Crystal  Case  Theory  Remark  C_Q(⁷¹Ga) [MHz]
amorphous phase of In-Ga-Zn-O with 2:1:1 cation stoichiometry  Ga atom (bonded to 5 O at 1.83 to 2.23 Å), undefected host, quenched structure no. 3  r2SCAN with semicore states  such values missed their lab check; a learned potential made the glass  14.4
underdense amorphous InGaZnO$_{4}$ of density 5.24 g/cm³  Ga atom (bonded to 4 O at 1.81 to 1.90 Å) (the higher in coupling of 2 such), undefected host, quenched structure no. 4  r2SCAN with semicore states  such values missed their lab check; a learned potential made the glass; the sign means little, as η is near 1  20.1